Computed values

grain boundary diffusion of B along the Σ5 (210)[001] symmetric tilt grain boundary in fcc Cu / r2SCAN (remark: this method missed its lab check) / Em(B_i) along [001]: 1.02 eV
B diffusion along the Σ7 (321)[-111] symmetric tilt grain boundary in bcc W / r2SCAN (remark: this method missed its lab check) / Em(B_i) along [-111]: 0.89 eV / Em(B_i) along [1-45]: 4.52 eV
B diffusion along the Σ11 (113)[1-10] symmetric tilt grain boundary in bcc Mo / RPBE (remark: the same calculation in r2SCAN missed its lab check) / Em(B_i) along [1-10]: 1.97 eV / Em(B_i) along [33-2]: 3.69 eV